LAK on r2SCAN geometries run on amorphous InGaZnO4, O atom (bonded to 2 Ga and 1 Zn; 3.04 Å from the defect) at an O vacancy (charge +2; the missing O was bonded to 1 In, 1 Ga and 1 Zn; nearest metals Ga at 2.1 Å, Zn at 2.1 Å, In at 2.5 Å, Ga at 3.0 Å and Zn at 3.4 Å) (remark: such values missed their lab check; a learned potential made the glass) finished: NQCC C_Q for ¹⁷O = 4.64 MHz